DFT results

* hydroxylated (0001) surface of hexagonal La$_{2}$O$_{3}$ with 10.0 OH groups per nm², C atom (in CHO2; bonded to H and 2 O) of the adsorbed product of the step OH* + HCOOH → O2CH* + H2O, 0.83 nm⁻² coverage: r2SCAN on r2SCAN+rVV10 geometries (remark: one of several forms of this termination; the surface is metastable, as it has a lower form; the product may have lower forms; a little less sure, as it converged slowly) C Bader charge (core-hole state, incl. hole charge) 0.47 e, increase in the adsorbate's Bader electron population with the core hole (an overestimate of the charge transfer) 0.24
* 4H-SiC in P63mc, interstitial Au, 4H polytype, charge -1, on the Si site with 4 C at 1.88 to 1.89 Å, atom: C with 3 Si at 1.81 to 1.82 Å and 1 Au at 2.07 Å, 2.1 Å from the defect: r2SCAN ground-state q$_{Bader}$(C) -2.39 e, defect-induced change in the Bader charge on carbon 0.34 e
* Y$_{2}$O$_{3}$(111) (bixbyite, fluorinated, bridging F at 3.1 nm⁻²), C atom (in C5HF6O2; bonded to 3 F and C; C-F 1.33 to 1.35 Å, C-C 1.54 Å) of reacted hexafluoroacetylacetone (enol) (split into C5HF6O2 (on Y) and H (on O)), 0.52 nm⁻² coverage: r2SCAN on r2SCAN+rVV10 geometries (remark: other products may be lower; less sure, as electrons probably drifted into a level that the hole pulls down) C Bader charge (core-hole state, incl. hole charge) 0.91 e, increase in the adsorbate's Bader electron population with the core hole (an overestimate of the charge transfer) 0.13
* Si(100)-(2×1) with every dimer capped by one OH and one H, the OH groups aligned on one side of the row, C atom (bonded to 3 H and C; one of 4 alike) of intact adsorbed Hf(NEtMe)4, 0.42 nm⁻² coverage: r2SCAN on r2SCAN+rVV10 geometries (remark: the surface is metastable, as it has a lower form; at best metastable, as a reacted form is lower) ground-state partial charge on C from Bader analysis 0.01 e, C Bader charge (core-hole state, incl. hole charge) -1.10 e, increase in the adsorbate's Bader electron population with the core hole (an overestimate of the charge transfer) 0.07, difference between the highest and lowest initial-state C 1s shifts of like atoms 0.18 eV